Computed values

r2SCAN meta-GGA run on rhombohedral Ta₃TiMg₄N₈ (space group R-3m, #166) finished: reflectance at 450 nm = 27 %, reflectance at 550 nm = 13 %, reflectance at 633 nm = 10 %, reflectance at 650 nm = 21 %
r2SCAN meta-GGA run on rhombohedral Ga₂InAu₄Ca (space group R-3m, #166) finished: reflectance at 450 nm = 72 %, reflectance at 550 nm = 74 %, reflectance at 633 nm = 74 %, reflectance at 650 nm = 74 %